First-principles data

compound & symmetry & system & functional & remark & ΔE$_{f}$ [eV] \\
\hline
Ca$_{2}$Rh$_{3}$Al & R$\bar{3}$m, No. 166 & neutral aluminum antisite on the calcium site (Al$_{\mathrm{Ca}}$), 24-site supercell, all Δμ = 0 relative to the elemental phases & HSE06 & doubtful: it includes the strain energy of another functional's geometry & 0.21 \\